DFT results

Calculations on Hg3Cd3Sb4Se12 [#146] with DFT-r2SCAN yield a net magnetic moment of 0.00 μB/atom.
Calculations on VGeAs [#129] with DFT-r2SCAN yield a net magnetic moment of 0.00 μB/atom.
With DFT-r2SCAN, we obtain for the rubidium mercury fluoride Rb2HgF4 [#227] a net magnetic moment of 0.00 μB/atom.
With DFT-r2SCAN, we obtain for SrInAsO [#156] a net magnetic moment of 0.00 μB/atom.